DFT results

## Al3 Ga1 Se8 Sr2 (Pm)
optB86b-vdW results
hole mass (harmonic mean over directions): 0.703 m_e

## Al5 Ni4 Pt1 (P4/m), -3% biaxial (001) strain at constant perpendicular cell length
r2SCAN results
mean distance to the nearest neighbour: 2.438 Å
shortest distance from Al to its first shell of neighbours: 2.421 Å
longest distance from Al to its first shell of neighbours: 2.972 Å

## Al6 Cu1 Ru2 (C2/c), uniaxial strain ε = -0.5% along [010]
HSE06 results
theoretical band gap: 0.00 eV

## Ni3 Pt1 S6 (R-3), ordered R-3 structure with 12% unlike-atom pairs
PBEsol+DMFT results
largest lasting moment of a d shell in the paramagnet: 0.235 μB
largest instantaneous moment of a d shell: 1.129 μB
mass enhancement of the quasiparticles: 1.322